## Zn and V co-doped wurtzite AlN (4.17% and 2.08% of cation sites, respectively), cell relaxed to zero stress, single Al45Zn2VN48 SQS, lowest-energy polarization inversion path found with no imposed uniformity, 48 f.u.
GGA-PBEsol results
remark: not checked against measurements
transition-state energy for polarization switching, relative to the initial polar state: 88.2 meV per formula unit

## a-In-Ga-O (cation ratio In:Ga = 1:1), O atom (bonded to 2 In and 1 Ga; 2.67 Å from the defect) at interstitial H (charge -1; as a hydroxyl; nearest metals In at 2.4 Å, Ga at 2.5 Å, In at 2.5 Å, In at 2.7 Å and Ga at 3.0 Å)
HSE06 on r2SCAN geometries results
remark: such values missed their lab check; a learned potential made the glass; metals trap two of the electrons, and in HSE06 such forms are almost never as stable as charge +1; includes a lasting rearrangement of the glass
oxygen-17 quadrupolar coupling C_Q: 4.66 MHz

## otherwise H-passivated Si(001)-2×1 surface with rebonded SB steps, reaction SiHCl3(g) → SiCl3* + H* (dissociative adsorption) at the two atoms of the upper terrace's last dimer (bare Si and bare Si), 4.73 nm² slab cell
transition-state theory on rev-vdW-DF2//r2SCAN+rVV10 results
remark: r2SCAN+rVV10 missed its lab check on barriers
log10 of the reaction rate per free site in s⁻¹ from the gas at 1 Torr and 400 °C: 0.5
log10 of the reaction rate per free site in s⁻¹ from the gas at 1 Torr and 600 °C: 0.7
log10 of the reaction rate per free site in s⁻¹ from the gas at 1 Torr and 800 °C: 0.9
log10 of the reaction rate per free site in s⁻¹ from the gas at 1 Torr and 1000 °C: 1.0
log10 k (s⁻¹) for barrier crossing from the adsorbed state, 400 °C: 9.0
log10 k (s⁻¹) for barrier crossing from the adsorbed state, 600 °C: 9.6

## short-circuited LaNiO3(001)/wurtzite AlN(0001)/LaNiO3(001) capacitor with NiO2-terminated electrodes, 8 cation planes thick, cubic perovskite LaNiO3 strained to fit the film, single domain, at the interface that the polarization points away from
r2SCAN+rVV10 results
remark: not checked against measurements; an electrode reconstructed; an interface reacted
areal density of N-N bonds: 2.4 per nm²
shortest length of N-N bonds: 1.11 Å
mean length of N-N bonds: 1.11 Å

## amorphous mixed oxide of indium, gallium and zinc in the atomic proportions 1:3:2, Ga atom (neighbours O at 1.86, 1.88, 1.88 and 1.94 Å; nearest metal Ga at 3.04 Å; 3.99 Å from the defect) at an O vacancy holding one H (charge 0; as H on metal; the missing O was bonded to 1 Ga and 3 Zn; nearest metals Zn at 1.4 Å, Ga at 1.8 Å, Ga at 3.2 Å, Zn at 3.4 Å and Ga at 3.6 Å)
LAK on r2SCAN geometries results
remark: a learned potential made the glass; this form is never the stable one in HSE06
s contribution to the local spin moment in the PAW sphere: 0.002 electrons
α minus β p-electron population in the atom's PAW sphere: 0.002 electrons
on-site d spin population (PAW sphere): 0.000 electrons

## w-GaN:B with B at 4.17% of cation sites, (0001) film, in-plane biaxial strain -2%, a single quasi-random Ga46B2N48 configuration, best (lowest) unconstrained path found for reversing P in 48 f.u.
GGA-PBEsol results
remark: not checked against measurements
transition-state energy for polarization switching, relative to the initial polar state: 118.0 meV per formula unit

## CuAu-ordered GaAlAs2 [P-4m2, No. 115], Cr at the Ga position, alloy with an ordered atomic arrangement
r2SCAN with HSE06 band edges results
remark: this method missed its lab check
highest stable defect charge state: 1 e

## bare monoclinic HfO2(-111), surface O atom (bonded to 3 Hf, and to Mo of the adsorbate; 0.4 Å below the adsorbate-free surface's top heavy atom) beside reacted MoF6 (split into F5Mo (on Hf and O) and F (on Hf)), coverage 0.76 per nm²
r2SCAN+rVV10 results
remark: other products may be lower
O–Hf bond length: 2.30 Å
d(O–Mo_ads): 2.25 Å

## Ir(111), with a quarter layer of O in fcc hollows (2×2), N atom (bonded to 3 F, and to Ir of the surface) of intact adsorbed NF3, coverage 0.98 per nm²
r2SCAN ΔSCF on r2SCAN+rVV10 geometries results
remark: not checked against measurements; at best metastable, as a reacted form is lower
E_B(N 1s) + Φ(adsorbate-free surface) − E_B(N 1s of N bonded to 3 F in gas-phase NF3): -3.24 eV
initial-state contribution to ΔCEBE(N 1s) w.r.t. N bonded to 3 F in an isolated NF3 molecule, with the work function φ of the adsorbate-free slab added: 2.02 eV
final-state (FS) term of the N 1s CLS (ref. N bound to 3 F in NF3 gas, adsorbate-free surface WF added): -5.26 eV

## amorphous InGaZnO4 (cooled at 270 K/ps), Zn atom (bonded to 4 O; 3.28 Å from the defect) at an O vacancy (charge 0; the missing O was bonded to 1 In and 2 Ga; nearest metals Ga at 1.7 Å, In at 2.0 Å, Ga at 2.1 Å, Ga at 3.0 Å and Zn at 3.3 Å)
HSE06 on r2SCAN geometries results
remark: such values missed their lab check; a learned potential made the glass
zinc-67 quadrupolar coupling C_Q: 28.5 MHz

## HfSiO4 [I41/amd], vacancy of O next to interstitial H, charge -2, spin 1/2, about C1 symmetry, nucleus: H with 2 Hf at 1.86 to 2.02 Å, 1 Si at 2.01 Å and 1 O at 2.11 Å, part of the defect, 1.86 Å from the atom with the most spin
DD-PBE0 on HSE06 geometries results
¹H isotropic hyperfine coupling constant: -11.2 MHz
axial component b of the ¹H hyperfine tensor (with A∥ = a + 2b): -5.98 MHz
Voronoi spin population of the atom: 0.123 electrons

## amorphous SiO2 on amorphous InGaZnO4, O atom (bonded to 2 Ga at 1.81 to 1.82 Å with an angle of 112°; 1.8 Å from the defect's centre; 3.9 Å into the amorphous InGaZnO4 from the interface) at a Ga vacancy with added H (charge +1; spin moment 1 μB; 2.8 Å into the amorphous InGaZnO4 from the interface) in a stack
PBEsol ΔSCF on HSE06 geometries results
remark: atoms' shifts narrowly missed their lab check; one small model of the interface; includes a wider rearrangement of the stack
O 1s initial-state shift referenced to the same atom without the defect: -0.88 eV
O 1s ΔBE, final-state part (with defect minus without, same atom): -0.23 eV

## Heusler Cu2ScAl, orientation-averaged, single crystal, diffuse surface scattering (p = 0)
RPBE + a Boltzmann size-effect model results
remark: not checked against measurements; its bulk resistivity comes from a calculation that missed its lab check
square-wire resistivity at 295 K and 5 nm linewidth: 40.8 μΩ-cm
square-wire resistivity at 295 K and 10 nm linewidth: 27.6 μΩ-cm
square-wire resistivity at 295 K and 20 nm linewidth: 21.0 μΩ-cm
square-wire resistivity at 295 K and 50 nm linewidth: 17.1 μΩ-cm

## perovskite SrTiO3 with 6 Ca for Sr in 8 formula units, one quasi-random cell, stress-free, space group P42mc, pseudocubic axes a ≤ b ≤ c
GGA-PBEsol results
remark: not checked against measurements; the perovskite cell's tilts and polarity may come from its cation order; omits the quantum motion that keeps real SrTiO3 non-polar; includes local shifts around the defects
average polar shift of Ti in the a direction: 0.000 Å
mean Ti polar displacement along the b axis: 0.000 Å
average polar displacement of Ti along c: 0.142 Å

## aqueous [Cu(C2H4NO2)(H2O)] complex, distorted T-shaped, singlet, ligand bound by 1 amine N and 1 carboxyl O; ligand, in any protonation state: glycinate
ωB97M-V/SMD//B3LYP-D4 with no outer waters results
E_HOMO: -8.419 eV
lowest virtual orbital energy ε_L (possibly a diffuse state): 0.624 eV
implicit solvation energy: -157.5 kJ/mol
electric dipole moment (μ): 15.27 D

## yttrium–platinum neutral-atom pair in isolation, best candidate found for the electronic ground state
scalar-relativistic r2SCAN results
energy of the next electron configuration found above the lowest at 1.4 Å separation: 0.09 eV
energy of the next electron configuration found above the lowest at 1.5 Å separation: 0.32 eV
energy of the next electron configuration found above the lowest at 1.6 Å separation: 0.56 eV

## amorphous Si3N4 surface with 4.3 NH2 nm⁻² and 4.3 NH nm⁻², reaction NH2* + FC6H4NH2 → C6H5FN* + NH3, 10 Pa gas pressure, 1.16 nm² cell
transition-state theory on rev-vdW-DF2//r2SCAN+rVV10 results
remark: this method missed its lab check on sticking probabilities; its edge-sharing tetrahedra may be unusually reactive; one patch of a glass that a learned potential made; the adsorbed and transition states count from slightly different forms of the surface; the slab has a lower form; with estimated vibrations
Arrhenius E_a of the reaction from the adsorbed state at 250 °C: 1.65 eV
common logarithm of the forward reaction rate coefficient (per second, from the adsorbed state) at 250 °C: -4.0

## pristine TiN(100), diethylzinc adsorbed, lateral cell area: 1.16 nm²
r2SCAN+rVV10 results
shortest adsorbate–surface Zn–N distance (Zn of the adsorbate, N of the surface): 2.07 Å
maximum Zn-C bond elongation upon adsorption: 4 %
Q_Bader(adsorbate): -0.17 e

## Pca2_1 ZrO2 (111) slab in vacuum (3 cation layers), polar c axis, bare surfaces
HSE06 on r2SCAN+rVV10 geometries results
remark: not checked against measurements; includes the effect of the field from its faces' net charge
surface excess energy per unit area relative to the parent crystal, averaged over both sides: 1.191 J/m²
relative energy with the bulk monoclinic (P21/c) phase set to zero: 629.7 meV per cation

## NH2 adsorbed on Ge(100)-(2×1), with one Cl on each dimer atom, coverage 0.78 per nm², reacted: its N on 2 Ge, inserted into a surface bond, and in the surface 1 Ge-Ge bond opened
rev-vdW-DF2//r2SCAN+rVV10 results
remark: not checked against measurements; electrons probably enter the slab's conduction band, so it's sensitive to the cell and method; other products may be lower
reaction energy for chemisorption from the gas, with reaction at the surface (negative = exothermic): -2.24 eV

## gas-phase silylation Ti(N(CH3)2)2Cl2 + SiH4 → Ti(N(CH3)2)2(SiH3)Cl + HCl
transition-state theory with Eckart tunneling on PW6B95-D3(BJ)//ωB97X-D3(BJ) results
remark: not checked against measurements
common logarithm of the high-pressure limiting rate coefficient in cm³ molecule⁻¹ s⁻¹ at 100 °C: -40.0
common logarithm of the high-pressure limiting rate coefficient in cm³ molecule⁻¹ s⁻¹ at 200 °C: -34.4
common logarithm of the high-pressure limiting rate coefficient in cm³ molecule⁻¹ s⁻¹ at 300 °C: -30.7
common logarithm of the high-pressure limiting rate coefficient in cm³ molecule⁻¹ s⁻¹ at 400 °C: -28.1

## w-AlN:Sc with Sc at 8.33% of cation sites, (0001) film, ε_xx = ε_yy = 0%, single SQS cell (Al44Sc4N48), single ferroelectric domain
r²SCAN results
remark: not checked against measurements
elastic constant C11: 377 GPa
elastic constant C12: 141 GPa
elastic constant C13: 115 GPa
elastic constant C33: 331 GPa
elastic constant C44: 116 GPa

## clean W(110) surface, reaction C6H9* + H2 → hexyne + H* at a full inhibitor layer of 3-hexyne (bound by hexyne → C6H9* + ½ H2; 3.4 per nm²), lateral cell area: 1.48 nm²
optB88-vdW//r2SCAN+rVV10 results
remark: r2SCAN+rVV10 missed its lab check on layers' densities and losses
reaction energy from the separated reactants to the adsorbed products: -1.06 eV
overall energy change of reaction from isolated reactants to isolated products: 2.58 eV
energy of desorption of the volatile product: 3.64 eV

## TiCl4 adsorbed on bare wurtzite ZnO(10-10), coverage 0.75 per nm², intact
RPA@PBEsol//r2SCAN+rVV10 results
remark: not checked against measurements; at best metastable, as a reacted form is lower in r2SCAN+rVV10
binding energy to the surface (negative if bound): -2.90 eV

## shorted HfO2-based FeCAP (Pca21 phase, (111) orientation) with Cu(111) electrodes, 6 cation planes thick, fcc Cu strained to fit the film, abrupt single-domain model, polarization counted from cubic fluorite, at the interface that the polarization points away from
r2SCAN+rVV10 results
remark: not checked against measurements; the electrode is strained by up to 6.2%; an electrode reconstructed
number of contacts from film O to electrode Cu, normalized by interface area: 11.1 per nm²
length of the shortest contact between oxygen in the film and copper in the electrode: 2.01 Å
average length of interfacial contacts between O atoms of the film and Cu atoms of the electrode: 2.07 Å
number of contacts from film Hf to electrode Cu, normalized by interface area: 26.7 per nm²
length of the shortest contact between hafnium in the film and copper in the electrode: 2.99 Å
average length of interfacial contacts between Hf atoms of the film and Cu atoms of the electrode: 3.32 Å

## interstitial O in a stack of amorphous SiO2 between Mo(110) electrodes with 1.8 more O per nm², 1.4 Å from the electrode's outer plane at interface 2, 8.9×10¹³ per cm²
GGA-PBEsol results
remark: one site in one model; includes a wider rearrangement of the stack; not checked against measurements
E_f at the electrode's E_F (O2 molecule reference): -3.83 eV

## amorphous In-Ga-Zn oxide (In:Ga:Zn = 4:1:1), O atom (bonded to 2 In and 1 Ga; 3.20 Å from the defect) at interstitial H (charge -1; as a hydroxyl; nearest metals Ga at 2.5 Å, In at 2.6 Å, In at 2.7 Å, Ga at 2.8 Å and In at 3.1 Å)
r²SCAN results
remark: not checked against measurements; a learned potential made the glass; metals trap two of the electrons, and in HSE06 such forms are almost never as stable as charge +1; includes a lasting rearrangement of the glass; without the cell's charged background, about 0.2 eV higher per unit of positive charge; with the core hole its sign may differ
initial-state O 1s binding energy relative to the average for oxygen in the defect-free film: -0.50 eV
initial-state oxygen 1s core-electron binding energy minus that of the same atom without the defect: -0.08 eV

## pristine RuAl(110), surface Ru atom (bonded to H, 6 Al and 4 Ru; level with the adsorbate-free surface's top heavy atom; one of 2 alike) beside reacted H2S (split into S (on Al and Ru) and 2 × H (on Ru)), adsorbed at a surface density of 1.00 × 10¹⁴ per cm²
r2SCAN+rVV10 results
remark: other products may be lower
Ru–H bond length: 1.84 Å
d_min(Ru–Al): 2.55 Å
d_max(Ru–Al): 2.61 Å
lower end of the Ru–Ru bond-length range: 2.98 Å
upper end of the Ru–Ru bond-length range: 3.01 Å

## amorphous mixed oxide of indium, gallium and zinc in the atomic proportions 4:2:3, O atom (bonded to 1 In, 1 Ga and 1 Zn; to 1 In, 2 Ga and 1 Zn without the defect; 2.94 Å from the defect) at an O vacancy (charge +2; the missing O was bonded to 1 In, 1 Ga and 2 Zn; nearest metals Zn at 2.1 Å, In at 2.5 Å, Ga at 2.6 Å, Zn at 2.7 Å and Zn at 3.5 Å)
r²SCAN results
remark: such values missed their lab check; a learned potential made the glass; includes a lasting rearrangement of the glass
oxygen-17 quadrupolar coupling C_Q: 4.95 MHz
η_Q: 0.43

## aqueous cleavage of the Si-N bond of Si(NHSiH3)3-NH2 (a cluster model of silicon nitride) by water (helped by acetic acid), 3 extra explicit H2O, [etchant] = 1 M, associative pathway
ωB97M-V/SMD//B3LYP-D4 results
remark: this method missed its lab check
G_rel of the reactant complex (RC) at 25 °C, with the infinitely separated reactants set to zero: -4.1 kJ/mol
ΔG_TS1 relative to the sum of the isolated reactants (Si–O bond making, T = 25 °C): 35.2 kJ/mol
relative free energy ΔG of the adduct IM1 at 25 °C (separated reactants taken as zero): 20.5 kJ/mol
Gibbs free energy change from the separated reactants to the second intermediate, an adduct, at 25 °C: 13.1 kJ/mol
ΔG of the product complex vs. separated reactants (25 °C): -55.7 kJ/mol

## OsF4⁺ + O + 2e⁻ channel in electron ionization of gaseous OsOF4
ωB97M-V//ωB97X-D3(BJ) results
remark: not checked against measurements; a ground state's spin is unsure
thermochemical threshold at 0 K: 15.89 eV

## amorphous In-Zn oxide (In:Zn = 1:3), H atom (neighbours Zn at 1.70 Å (which has 2 O), Zn at 1.71 Å (3 O); nearest O at 2.91 and 2.93 Å) at an O vacancy holding two H (charge +1; as two H on metals; the missing O was bonded to 4 Zn; nearest metals Zn at 1.7 Å, Zn at 2.0 Å, Zn at 2.5 Å, Zn at 3.2 Å and Zn at 3.5 Å)
r²SCAN results
remark: a learned potential made the glass; the structure isn't a minimum in HSE06; this form is never the stable one in HSE06
s contribution to the local spin moment in the PAW sphere: 0.007 electrons